Computed values

InScMn2O6 [P-3m1], -2.4% biaxial strain in the (0001) plane / LDA / D(E) averaged from about 0.2 eV below to about 0.2 eV above EF: 0.142 states/eV per atom / spin polarization near the Fermi level: -11.76 % / largest local magnetic moment (spin contribution): 3.555 μ_B
stannite GaZn2CuS4, +2% [001] uniaxial strain / PET-MAD-S 1.6+D3(BJ) (machine-learned potential) / strain energy Es: 1.297 meV/atom / σ (uniaxial, tension positive): 1.124 GPa
NbMo3N4 [C2/m] / PBE / D(E) averaged from about 0.4 eV below to about 0.4 eV above EF: 0.449 states/eV per atom / polycrystalline shear modulus in the Voigt-Reuss-Hill approximation: 207.4 GPa / isotropic Young's modulus in the Voigt–Reuss–Hill (VRH) scheme: 516.5 GPa
cubic perovskite sodium magnesium trifluoride / PBEsol+D3 / total energy with respect to the Pnma structure: 43.44 meV/atom
iron triantimonide skutterudite / r²SCAN / D(E) averaged from about 0.4 eV below to about 0.4 eV above EF: 0.367 states/eV per atom / spin polarization near the Fermi level: -80.52 % / largest local magnetic moment (spin contribution): 1.266 μ_B
VTaCN [P31m, No. 157] / PET-OMAD-S (machine-learned potential) (remark: without LO-TO splitting) / ω_max(Γ): 689 cm⁻¹
InBNP [P3m1] / PBE+D4 / C44: 47.73 GPa / polycrystalline Poisson's ratio ν (Hill average): 0.259 / polycrystalline longitudinal sound velocity: 6.739 km s⁻¹ / polycrystalline shear wave velocity: 3.842 km s⁻¹ / Debye characteristic temperature from elastic data: 529.6 K
InLiCs2Cl4 [P4mm, No. 99], using the Cs2LiAgCl4 cell parameters / PBEsol (remark: doubtful) / hole eff. mass (directional harmonic avg.): 1.175 mₑ
4H-carborundum, ε_biax = -1.2% in the (0001) plane / PBEsol / total (electronic + ionic) dielectric constant: 10.5 [expt.: unstrained SiC (4H, P63mc): static permittivity = 9.7 (300 K)]
ordered Hg0.25Zn0.75S0.75Se0.25 [P3m1, No. 156] / MACE-MPA-0 (machine-learned potential) / lowest q = 0 optical phonon frequency ν_opt (minus sign if imaginary): 33.35 cm⁻¹
ordered Cd0.2Mg0.8O [Cm, No. 8] / PET-OMat-S (machine-learned potential) / lowest q = 0 optical phonon frequency ν_opt (minus sign if imaginary): 86.42 cm⁻¹
Ag3HBr2 [P-3m1] / PBE / mass density: 6.817 g/cc / average nearest-neighbor distance: 2.610 Å / a-axis lattice constant: 3.753 Å / c: 9.673 Å / H-site bond length averaged over the 6 nearest neighbours: 2.351 Å
Ge5Si3C4 [Pm] / PBE / a-axis lattice constant: 6.096 Å / unit-cell parameter b: 3.474 Å / c: 8.553 Å / mass density: 4.543 g/cc / average nearest-neighbor distance: 1.949 Å / β (conventional cell): 90.49 deg
NiCoB [Fmmm, No. 69], ε_biax = -3.6% in the (100) plane / PBEsol / D(E) averaged from about 0.2 eV below to about 0.2 eV above EF: 0.836 states/eV per atom / spin polarization near the Fermi level: -25.94 % / largest local magnetic moment (spin contribution): 0.547 μ_B / strain energy Es: 40.62 meV/atom / average in-plane normal stress (+ tensile, − compressive): -22.08 GPa
Bi4PO4Br [C2/m, No. 12] / MACE-MPA-0 (machine-learned potential) (remark: without LO-TO splitting) / ω_max(Γ): 488 cm⁻¹
Bi5SbSe3Te3 [P3m1, No. 156] / GFN1-xTB (tight binding) / C44: 17.48 GPa / polycrystalline Poisson's ratio ν (Hill average): 0.399